DFT results

1. Ga3N3OZn in P1, #1: DFT-HSE06 calculated band gap 0.8 eV
2. Bi12O16(AsO4) in I23: DFT-r2SCAN field gradient Vzz (Bi) -57.8 ×10²¹ V/m², field gradient's asymmetry (Bi) 0.27, quadrupole coupling size (Bi) 589 MHz, highest NQR line (Bi) 97.6 MHz, field gradient Vzz (As) 0.00 ×10²¹ V/m²
3. K2CaHgCl6 (potassium calcium mercury chloride) in R3, #146: r2SCAN + spin-orbit coupling r2SCAN gap with the coupling 3.36 eV
4. Sc4HfIn5 intermetallic in P4/mmm, #123: DFT-r2SCAN bulk modulus 79 GPa
5. YSc2Pd4Ga in R-3m: DFT-r2SCAN (remark: metallic, and in good metals electrons carry most of the heat) bulk over shear modulus 3.32, longitudinal sound speed 4.20 km/s, transverse sound speed 1.95 km/s, mean sound speed 2.19 km/s, Debye temperature 248 K, minimum lattice thermal conductivity 0.65 W/(m K)
6. CeAuN (cerium gold nitride) in P4/nmm, #129: DFT-r2SCAN nearest neighbours (Ce–N) 2.27 Å, nearest neighbours (Au–Au) 3.03 Å
7. Sc5Mg2Pt2Ag intermetallic in P4/mbm, #127: DFT-r2SCAN states at Fermi level with spin-orbit coupling 0.61 per eV per atom
8. LaY3Ru intermetallic in P-1, #2: DFT-r2SCAN calculated band gap 0.0 eV
9. BInNa2S4 in I-4, #82: DFT-r2SCAN formation energy -0.9 eV/atom
10. AsCl6Rb3 in P2_1/c, #14: r2SCAN+rVV10 mean Bader basin volume (Rb) 28.3 Å³, mean Bader basin volume (As) 13.9 Å³, mean Bader basin volume (Cl) 34.9 Å³
11. LaNiN (lanthanum nickel nitride) in P4_2/mmc, #131: DFT-r2SCAN elastic constant (C11) 245 GPa, elastic constant (C12) 93.7 GPa, elastic constant (C13) 78.9 GPa, elastic constant (C33) 205 GPa, elastic constant (C44) 37.3 GPa, elastic constant (C66) 29.3 GPa
12. In3Ga3Sn in P63/m: DFT-r2SCAN states at Fermi level with spin-orbit coupling 0.44 per eV per atom
13. FeCu3 in P-6m2: DFT-r2SCAN width of hyperbolic range 0.00 eV, mean interband ε2 from 800 to 2500 nm 28
14. CoBe3 intermetallic in I4/mmm, #139: DFT-r2SCAN mean Bader basin volume (Co) 26.0 Å³, mean Bader basin volume (Be) 2.4 Å³
15. V5Ru4Pt intermetallic in P4/mmm, #123: DFT-r2SCAN magnetisation 0.081 T, spin polarisation at Fermi level 28 %
16. V2CoRh6 intermetallic in Fmmm, #69: DFT-r2SCAN formation energy -0.3 eV/atom